Calculated properties

- MoMn2B4 in Immm, neutral B-on-Mn antisite, 35-atom cell, from the pure elements: PBEsol energy of formation 2.92 eV
- SrNiTeO6 in P312, neutral H interstitial, 27-atom cell, from the pure elements: r²SCAN (remark: doubtful: it includes the strain energy of another functional's geometry) energy of formation -0.81 eV
- TiRh₄Al₅ in #123, neutral Al vacancy defect (site 3 of 3), 40-atom supercell, referenced to the pure elements: PBEsol energy of formation 2.94 eV
- ScSe in P63/mmc, neutral Se vacancy (site 1 of 2), 32-atom cell, Sc-rich: SevenNet-0 (machine-learned potential) energy of formation 0.34 eV
- Sc₅In₂Al in #139, neutral In vacancy defect, 32-atom supercell, referenced to the pure elements: r²SCAN energy of formation 2.33 eV
- Hf₂ZrNi₄Si₄ in #12, neutral Si vacancy defect (6-fold site), 33-atom supercell, referenced to the pure elements: r2SCAN+rVV10 (remark: doubtful: a label or description may not fit the structure that was computed) energy of formation 3.72 eV
- Ca₅Mg in #189, neutral Mg vacancy defect, 36-atom host supercell, Ca-rich regime: PBEsol energy of formation 1.24 eV
- ScAlNb₂O₈ in #8, neutral Nb self-interstitial, 36-atom supercell, referenced to the pure elements: r²SCAN energy of formation 2.65 eV
- Al₇P₃As₄ in #160, neutral Al vacancy defect (site 1 of 7), 56-atom supercell, referenced to the pure elements: r2SCAN+rVV10 (remark: doubtful: it includes the strain energy of another functional's geometry) energy of formation 4.50 eV
- CdZn₇S₆Se₂ in #1, neutral S vacancy defect (site 1 of 6), 32-atom supercell, referenced to the pure elements: SevenNet-0 (machine-learned potential) energy of formation 3.13 eV
- FeB-type YCu in Pnma, neutral Cu interstitial, 32-atom cell, Cu-rich: PBEsol energy of formation 1.07 eV
- Cs4Ag2PBi in Amm2, neutral Cs interstitial, 32-atom cell, from the pure elements: PET-MAD-S 1.6 (machine-learned potential) energy of formation 1.20 eV
- Y₄InS₂ in #11, neutral Y self-interstitial, 28-atom supercell, referenced to the pure elements: vdW-DF-cx (remark: doubtful: it includes the strain energy of another functional's geometry) energy of formation 3.07 eV
- LaCrF₆ in #225, neutral Cu interstitial defect, 32-atom supercell, referenced to the pure elements: HSE06 energy of formation 3.36 eV
- Cd4HgZnTe6 in Cm, neutral Zn-on-Cd antisite (site 2 of 4), 36-atom cell, from the pure elements: PBEsol energy of formation 0.05 eV
- InSbCl₆ in #149, neutral Cl self-interstitial, 24-atom supercell, referenced to the pure elements: HSE06+D3(BJ) (remark: doubtful: it includes the strain energy of another functional's geometry) energy of formation 1.28 eV
- Hf2SnSe6, neutral Hf-on-Sn antisite in a sheet, 36-atom cell, from the pure elements: PET-OMAD-S+D3(BJ) (machine-learned potential) energy of formation -3.14 eV
- PbSe in P-3m1, neutral Pb vacancy, 36-atom cell, Pb-rich: r²SCAN (remark: doubtful) energy of formation 1.54 eV
- Hf4AuSnN2 in P-6m2, neutral Hf-on-Au antisite, 32-atom cell, from the pure elements: HSE06 (remark: doubtful: it includes the strain energy of another functional's geometry) energy of formation 1.66 eV
- Mg₂FeTaO₆ in #146, neutral O vacancy defect (site 1 of 2), 40-atom supercell, referenced to the pure elements: r²SCAN (remark: not the ground state) energy of formation 5.58 eV
- Ga₃AlP₃Sb in #38, neutral Ga-on-Al antisite defect, 32-atom supercell, referenced to the pure elements: SevenNet-l3i5 (machine-learned potential) energy of formation 0.18 eV
- Ga₇AlAs₇Sb in #160, neutral Al self-interstitial, 48-atom supercell, referenced to the pure elements: PBEsol energy of formation 1.82 eV
- MgHgSe₂ in #11, neutral H interstitial defect, 32-atom supercell, referenced to the pure elements: optB88-vdW (remark: doubtful: it includes the strain energy of another functional's geometry) energy of formation 1.37 eV
- MgPd₄As₂ in #1, neutral Pd self-interstitial, 28-atom supercell, referenced to the pure elements: PBEsol energy of formation 0.06 eV
- Ca2Pt3AlGe4 in P-4m2, neutral Pt-on-Ge antisite (site 3 of 3), 30-atom cell, from the pure elements: PBEsol energy of formation 0.37 eV
- Mg₃LaRh₈ in #8, neutral Mg-on-Rh antisite defect (site 2 of 4), 36-atom supercell, referenced to the pure elements: PET-MAD-S 1.6 (machine-learned potential) energy of formation -0.23 eV
- Ti₂FeIr in #123, neutral Fe-on-Ti antisite defect, 32-atom supercell, referenced to the pure elements: r²SCAN (remark: doubtful) energy of formation 0.95 eV
- Sc3In3Ga2N8 in Cm, neutral In-on-Ga antisite (6-fold site), 48-atom cell, from the pure elements: r2SCAN+D3(BJ)+SOC (remark: doubtful: it includes the strain energy of another functional's geometry) energy of formation 0.24 eV
- Na₄Ag₂PSb in #38, neutral P vacancy defect, 32-atom supercell, referenced to the pure elements: PBEsol+D3(BJ) (remark: doubtful: it includes the strain energy of another functional's geometry) energy of formation 2.21 eV
- Cd₄Hg₂Se₅Te in #8, neutral Cd vacancy defect (site 4 of 4), 36-atom supercell, referenced to the pure elements: r2SCAN+SOC (remark: doubtful: it includes the strain energy of another functional's geometry) energy of formation 3.04 eV
- Ti₃Te₂ in #139, neutral Te-on-Ti antisite defect (9-fold site), 45-atom host supercell, Ti-rich regime: rVV10 energy of formation 1.78 eV
- Ca₂NI in #194, neutral Ca vacancy defect, 32-atom supercell, referenced to the pure elements: r²SCAN energy of formation 5.09 eV